{"formula": "zinc at a Σ13 (431)[-111] symmetrical tilt grain boundary in body-centered cubic molybdenum", "case": "taking the place of molybdenum atoms, 0.99 solute atoms per square nanometre", "xc": "LAK + Landauer transport", "remark": "the same calculation in r2SCAN missed its lab check on pure metals' clean boundaries; may not be converged", "solute-induced increase in specific grain boundary resistance [fΩ m²]": 0.069, "specific resistance [fΩ m²]": 0.932, "mean electron reflection probability [%]": 51.5, "area-normalised Landauer conductance, G/A [×10¹⁵ S/m²]": 0.5529}
{"formula": "Ag at the Σ3 (112)[1-10] symmetric tilt grain boundary (coherent twin) in bcc W", "case": "taking the place of tungsten atoms, 2.71 solute atoms per square nanometre", "xc": "PBEsol with spin–orbit coupling + Landauer transport", "remark": "the same calculation in r2SCAN missed its lab check on pure metals' clean boundaries; may not be converged", "solute-induced increase in specific grain boundary resistance [fΩ m²]": 0.31, "specific resistance [fΩ m²]": 1.50, "mean electron reflection probability [%]": 54.0, "area-normalised Landauer conductance, G/A [×10¹⁵ S/m²]": 0.3599}
{"formula": "W at the Sc site of the Σ11 (113) symmetric tilt grain boundary about [1-10] in L1₂ Al3Sc", "case": "0.9 solute atoms/nm²", "xc": "PBEsol + Landauer transport", "remark": "the same calculation in r2SCAN missed its lab check on pure metals' clean boundaries; may not be converged", "solute-induced increase in specific grain boundary resistance [fΩ m²]": 0.030, "specific resistance [fΩ m²]": 1.74, "mean electron reflection probability [%]": 50.1, "area-normalised Landauer conductance, G/A [×10¹⁵ S/m²]": 0.2871}
{"formula": "Sc solute at the fcc Cu Σ3 (111)[1-10] STGB (coherent twin)", "case": "taking the place of copper atoms, 3.01 solute atoms per square nanometre", "xc": "r2SCAN + Landauer transport", "remark": "this method missed its lab check on pure metals' clean boundaries; the solute hardly binds there; the solute's site lies off the boundary plane; may not be converged", "solute-induced increase in specific grain boundary resistance [fΩ m²]": 0.254, "specific resistance [fΩ m²]": 0.279, "mean electron reflection probability [%]": 23.7, "area-normalised Landauer conductance, G/A [×10¹⁵ S/m²]": 0.8501}
{"formula": "Sn-decorated (11-22)[1-100] symmetric tilt grain boundary in hcp Ru", "case": "taking the place of ruthenium atoms, 1.06 solute atoms per square nanometre", "xc": "r2SCAN + Landauer transport", "remark": "this method missed its lab check on pure metals' clean boundaries; may not be converged", "solute-induced increase in specific grain boundary resistance [fΩ m²]": 0.108, "specific resistance [fΩ m²]": 0.500, "mean electron reflection probability [%]": 45.7, "area-normalised Landauer conductance, G/A [×10¹⁵ S/m²]": 0.9137}
{"formula": "N at the Σ5 (001) twist grain boundary in fcc Rh", "case": "interstitial, 1.38 solute atoms per nm²", "xc": "r2SCAN + Landauer transport", "remark": "this method missed its lab check on pure metals' clean boundaries; may not be converged", "solute-induced increase in specific grain boundary resistance [fΩ m²]": 0.010}
{"formula": "Zn at the Σ3 (111)[1-10] symmetric tilt grain boundary (coherent twin) in fcc Ir", "case": "substituting for Ir, 5.21 solute atoms per nm²", "xc": "r2SCAN + Landauer transport", "remark": "this method missed its lab check on pure metals' clean boundaries; may not be converged", "solute-induced increase in specific grain boundary resistance [fΩ m²]": 0.503, "specific resistance [fΩ m²]": 0.601, "mean electron reflection probability [%]": 53.3, "area-normalised Landauer conductance, G/A [×10¹⁵ S/m²]": 0.8863}
{"formula": "Cl substituting for Al at the Σ5 (310)[001] symmetric tilt grain boundary in θ-CuAl2", "case": "1.1 solute atoms/nm²", "xc": "LAK + Landauer transport", "remark": "the same calculation in r2SCAN missed its lab check on pure metals' clean boundaries; may include another fault beside the boundary; may not be converged", "solute-induced increase in specific grain boundary resistance [fΩ m²]": 0.203, "specific resistance [fΩ m²]": 0.727, "mean electron reflection probability [%]": 39.8, "area-normalised Landauer conductance, G/A [×10¹⁵ S/m²]": 0.5477}